Simulation summary

| Formula | Space group | Method | Result |
|---|---|---|---|
| La2Co2AlC | Immm | r²SCAN, with independent particles | extinction coefficient κ of the film at a wavelength of 193 nm 1.81; real part of the film's complex refractive index at 193 nm 1.42; thickness for OD 3 at 193 nm 61 nm |
| hcp cobalt | P6_3/mmc | r²SCAN, with independent particles | extinction coefficient κ of the film at a wavelength of 193 nm 1.42; real part of the film's complex refractive index at 193 nm 1.11 |
| BaAlSi5O2N7 | P1 | r²SCAN with the gap of HSE06, with independent particles | extinction coefficient κ of the film at a wavelength of 193 nm 0.34; real part of the film's complex refractive index at 193 nm 2.46 |
| TcNi7 | Fm-3m | r²SCAN, with independent particles | extinction coefficient κ of the film at a wavelength of 193 nm 1.75; real part of the film's complex refractive index at 193 nm 1.22 |